First-principles data

* Ca7As3O2 in I4/mmm: PBEsol density of states N(E) averaged over approximately E_F ± 0.4 eV 0.450 states/eV per atom, G_VRH 34.85 GPa, Young's modulus (Voigt–Reuss–Hill average) 87.46 GPa, elastic tensor component C11 112.8 GPa, elastic tensor component C12 35.46 GPa, elastic tensor component C13 38.00 GPa